Calculations on a C_3≡Si• defect near the interface of SiO2 on the polar faces of 4H-SiC (0.8 Å into the 4H-SiC from interface 1, the Si face, (0001), of 4H-SiC against SiO2, total charge 0, reaction: Si• + H2S → Si-SH + H) with r2SCAN+rVV10 (remark: one path at one site in one model; not checked against measurements) yield an energy of the initial state relative to the neutral dangling bond alone and H2S in the gas of 0.24 eV.